Simulation summary

Q: What does SOGGA11-X give for YTlGeI₆ in P312?
A: The calculated smallest direct gap is 5.165 eV.

Q: What does DD-r2SCANH give for LiCd₂AlSe₄ in I4̄ (P = 2 GPa)?
A: The calculated smallest direct gap is 3.365 eV.

Q: What does HSE06+D3(BJ) give for IrTeBr in P3m1 (in the unit cell of IrTeCl)?
A: The calculated smallest direct gap is 2.071 eV.

Task: estimate the HSE06 result for Hf₂N₂Se in P6₃/mmc (ε_biax = +1.5% in the (0001) plane).
Answer: calculated smallest direct gap 2.676 eV, energy relative to the unstrained cell 7.341 meV/atom and mean in-plane stress, positive in tension 5.121 GPa

Q: What does GW (G0W0 from HSE06) give for ordered Cd₀.₅Zn₀.₅Te in R3m?
A: The calculated smallest direct gap is 2.031 eV.

Task: estimate the LDA result for MgCd2Hg2Te5 in R3m.
Answer: calculated smallest direct gap 0.148 eV

Q: What does r2SCAN give for KTl2AlF6 in Fm-3m?
A: The calculated smallest direct gap is 5.030 eV.

Task: estimate the SCAN result for Mg₂CdZnTe₄ in Cm (uniaxially strained by -0.75% along [010]).
Answer: calculated smallest direct gap 1.758 eV

Task: estimate the r2SCAN+rVV10 result for AuAlS₂ in P4₂/m.
Answer: calculated smallest direct gap 3.933 eV

Task: estimate the HSE06 result for rhombohedral aluminum carbide (ε_biax = -1% in the (101̄0) plane).
Answer: calculated smallest direct gap 2.864 eV

Task: estimate the r2SCAN-L result for MgCdZnO₃ in P3̄m1 (uniaxially strained by -2% along [0001]).
Answer: calculated smallest direct gap 1.416 eV

Q: What does r2SCAN0 give for α-zinc pyrovanadate (ε_biax = +3% in the (001) plane, all other strains zero)?
A: The calculated smallest direct gap is 5.282 eV.

Task: estimate the CAM-B3LYP+SOC result for ordered Cd₀.₆Hg₀.₄Se in R3m (ε_biax = +1% in the (101̄0) plane, all other strains zero).
Answer: calculated smallest direct gap 2.683 eV

Task: estimate the QSGW result for LaAlIn₂O₆ in R3̄.
Answer: calculated smallest direct gap 5.477 eV

Q: What does WC give for InGa₃Al₂N₆ in P4̄m2?
A: The calculated smallest direct gap is 1.423 eV.

Task: estimate the GW (G0W0 from PBEsol) result for Sr₂HfO₄ in Pbam.
Answer: calculated smallest direct gap 4.977 eV